Calculated properties

| formula | system | theory | remark | mean length of the stretching bonds [Å] | Cartesian force constant between the bond's two atoms (along the bond) [eV/Å²] |
|---|---|---|---|---|---|
| α-cristobalite SiO2(101) with a single-silanol density of 4.9 nm⁻² | band of the O-H stretch of OH bonded to Si (one mode per cell) at the reacting site after the step Mg-O-H* + HfCl4 → Mg-O-HfCl3* + HCl (earlier: MgCp2 binds at O-H and loses Cp as CpH, then H2O replaces the grafted group's Cp with OH, releasing CpH), 1.6 nm² surface cell | r2SCAN+rVV10 | the product may have lower forms | 0.960 | 50.4 |